DFT results

Compound & System & Method & Hirshfeld spin population on the methanethiolato ligand \\
\hline
gaseous SbCl2(SMe)⁺ & doublet, cation of: dichloro(methanethiolato)antimony & ωB97X-D3(BJ) & 0.95 \\
gaseous AsCl2(SMe)⁺ & doublet, cation of: dichloro(methanethiolato)arsine & ωB97X-D3(BJ) & 0.93 \\